DFT results

alpha-alumina, carbon-for-aluminum substitution (C(Al)), charge +1, atom: O with 1 C at 1.30 Å and 1 Al at 2.01 Å, 1.3 Å from the defect by HSE06 ΔSCF on r2SCAN geometries (remark: such values missed their lab check) => O 1s core-level shift (CLS) referenced to the ideal bulk crystal 2.85 eV